{"compound": "TaAu3", "space_group": "Pmmn, orthorhombic", "system": "with the lattice vectors of ZrAu3", "method": "AM05", "N(E) within ~0.2 eV of E_F [states/eV per atom]": 0.385}
{"compound": "Nb5WC3N3", "space_group": "P3m1, trigonal", "system": "-2.25% equibiaxial strain in (10-10)", "method": "r2SCAN", "lattice parameter c [Å]": 16.82, "ρ [g/cm^3]": 9.404, "⟨d_NN⟩ [Å]": 2.182, "minimum first-shell coordination distance d_min of W [Å]": 2.149, "longest W bond length in the first coordination shell [Å]": 2.215, "out-of-plane strain normal to (10-10) [%]": 1.477}
{"compound": "BaSr2Sc2O6", "space_group": "I4/mmm, tetragonal", "method": "PBEsol", "volume per atom [A^3/atom]": 15.4}
{"compound": "Ag8Pb", "space_group": "I4/mmm, tetragonal", "method": "WC", "remark": "doubtful", "N(E) within ~0.2 eV of E_F [states/eV per atom]": 0.233}